Simulation summary

* quartz-type GeO2, Al_Ge–Al_Ge complex, charge -1, spin 1/2, about C1 symmetry, nucleus: Ge with 4 O at 1.71 to 1.76 Å, 3.97 Å from the atom with the most spin: r2SCAN on HSE06 geometries germanium-73 quadrupole coupling constant (QCC) 23.8 MHz, Voronoi spin population of the atom 0.000 electrons